Q: What does r²SCAN give for cubic Mg3Mo2Al18 [Fd-3m]?
A: The G-modulus is 62 GPa and the Young's modulus E is 155 GPa.

Q: What does r²SCAN give for a rhombohedral Al3Ti8N7(01-18) slab [R-3m]?
A: The surface energy γ is 2.11 J m-2.

Q: What does r2SCAN+U give for ZnFe2(SeO4)4 [P-1]?
A: The calculated smallest direct gap is 2.73 eV.

Q: What does the study of doping limits (r2SCAN+rVV10, against HSE06's band edges) give for hexagonal ordered MgSe0.75S0.25 [P-6m2]?
A: The Fermi-level limit for hole doping, measured upward from the top of the valence band is -0.28 eV and the E_C − E_F at the n-type doping limit is 0.58 eV.

Task: estimate the the study of adsorption in HSE06+D4 (starting from r2SCAN+rVV10's structures) result for a monoclinic Sr3AlN3(001) slab [C2/m].
Answer: O adsorption energy (HSE06+D4) 0.40 eV

Task: estimate the HSE06 result for orthorhombic Ag2Si2O5 [Pbcm].
Answer: calculated bandgap 2.83 eV

Q: What does r²SCAN give for monoclinic RbNb4O10 [P21/c]?
A: The E_f is -2.81 eV atom⁻¹.

Q: What does r²SCAN give for a half-Heusler TiRhSn(311) slab?
A: The surface energy γ is 1.33 J m-2.